Within harmonic transition-state theory on RPBE//rev-vdW-DF2, the reaction cyclo[CH(SiCl2)CHCHCHCH]* → cyclo[CH(SiCl)CHCHCHCH]* + Cl* on Si-terminated IrSi(011) (axes b < a < c) is found to have a log10 of the forward rate constant in s⁻¹ (200 °C) of 9.3, a log10 of the forward rate constant in s⁻¹ (300 °C) of 9.9, a log10 of the forward rate constant in s⁻¹ (400 °C) of 10.4 and a log10 of the backward rate constant in s⁻¹ (300 °C, per site at unit coverages) of 8.2.

the gas-phase ion-pair formation e⁻ + SiMe2(OH) → SiMe2⁺ + OH⁻ + e⁻ was studied in B2GP-PLYP-D3(BJ)//ωB97X-D3(BJ) (remark: not checked against measurements), where its thermochemical threshold energy at 0 K equals 10.25 eV.

A Zn atom (bonded to 4 O; 3.91 Å from the defect) at an O vacancy holding one H (charge -1; as H on metal; the missing O was bonded to 1 In, 1 Ga and 1 Zn; nearest metals Zn at 1.6 Å, Ga at 2.0 Å, In at 2.5 Å, Ga at 3.2 Å and Zn at 3.7 Å) in amorphous InGaZnO4 of low density (4.75 g/cm³) was studied in r²SCAN (remark: such values missed their lab check; a learned potential made the glass; metals trap two of the electrons, and in HSE06 such forms are almost never as stable as charge +1), where its quadrupole coupling C_Q of ⁶⁷Zn equals 21.0 MHz and its field-gradient asymmetry η equals 0.35.

a freestanding anatase (I41/amd) TiO2 (001) slab with 6 cation layers (2×2 cell, with 1 × (3 O replaced by 2 N) on each face per 57 Å² cell) was studied in r2SCAN+rVV10 (remark: not checked against measurements), where its mean bond length in cation layer 1 (counted from the surface, mean of both faces) equals 1.887 Å, its mean bond length in cation layer 2 (counted from the surface, mean of both faces) equals 1.967 Å and its mean bond length in cation layer 3 (counted from the surface, mean of both faces) equals 1.946 Å.